## Cd3HgSeS3 (P1)
PBEsol results
electron effective mass m*: 0.05 m_e

## C14H18Au2Cl4N2 (C2/m), +1.5% biaxial strain in the (001) plane, other dimensions held
r²SCAN+D3(BJ) results
remark: doubtful
electron effective mass m*: 1.62 m_e

## Sc2Sr3O6 (I4/mmm), [100]–[001] shear strain: +2.25%
EV93 results
electron effective mass m*: 1.46 m_e

## LiSb3O4Br2 (Amm2), (100) in-plane biaxial strain of +2%
PBEsol results
electron effective mass m*: 0.52 m_e

## LuSbO3 (R3m)
HSE06 results
electron effective mass m*: 0.63 m_e

## AsS (C2/c), under 4.5 GPa pressure
TASK results
electron effective mass m*: 0.60 m_e

## MgBaF4 (Cmcm)
PBEsol results
electron effective mass m*: 0.49 m_e

## Al5InN6 (P3m1), (0001) in-plane biaxial strain of -2%
GLLB-SC results
remark: doubtful: the differences between the cells may be largely numerical noise or rounding
electron effective mass m*: 0.50 m_e

## C13H11Br2N2Sb (Cm), (001) in-plane biaxial strain of +2%
LAK results
remark: doubtful
electron effective mass m*: 3.36 m_e

## In4SiGeS10 (P1)
PBEsol results
electron effective mass m*: 0.28 m_e

## C6H5BrN2 (P-1)
HSE06+D3 results
remark: doubtful
electron effective mass m*: 7.70 m_e

## HgZnMg2SSe3 (Pm), under 4 GPa pressure
HSE06 results
electron effective mass m*: 0.15 m_e

## ordered Mg0.75Hg0.25Se (Pmm2)
PBEsol results
electron effective mass m*: 0.15 m_e

## Hf3Pb2CaO9 (Cmmm), under 3 GPa pressure
PBEsol results
electron effective mass m*: 0.55 m_e

## HgBe2CdSe4 (I-42m)
r2SCAN results
electron effective mass m*: 0.15 m_e

## TaAuAgLiTe4 (P222)
PBEsol results
remark: doubtful
electron effective mass m*: 0.86 m_e

## Mg3P2O8 (Cmce), (001) in-plane biaxial strain of +1%
r2SCAN results
electron effective mass m*: 0.44 m_e

## RnF3 (P21/c)
rVV10 results
electron effective mass m*: 1.32 m_e

## Y2SrSe4 (P2/m)
r2SCAN results
electron effective mass m*: 0.44 m_e

## rhombohedral Lu6MoO12 (R-3)
PBEsol results
remark: doubtful
electron effective mass m*: 2.48 m_e

## Ba2OsBiO6 (R-3)
PBEsol results
remark: doubtful: the gap is so narrow that the bands may be inverted
electron effective mass m*: 0.51 m_e

## NiRbO6I (P312), under 1.5 GPa pressure
PBEsol results
electron effective mass m*: 2.74 m_e

## RbBrCl2 (R-3m), (0001) in-plane biaxial strain of -2%
LDA results
electron effective mass m*: 0.92 m_e

## SiGe7 (P-4m2), at 6 GPa
PBEsol results
remark: doubtful: the gap is so narrow that the bands may be inverted
electron effective mass m*: 0.25 m_e